DFT results

V2O5 in Cmmm was studied in r²SCAN (remark: doubtful: it includes the strain energy of another functional's geometry), where its formation energy from the elements equals -2.31 eV per atom. As measured, V2O5 (Pmmn) has a formation enthalpy of -1562 kJ/mol, or -2.313 eV/atom (298 K). NTi in Fm-3m (keeping the ZrN lattice) was studied in revTPSS, where its N(E) within ~0.2 eV of E_F equals 0.588 states/eV per atom and its ⟨v_F⟩ equals 5.470 10⁵ m/s.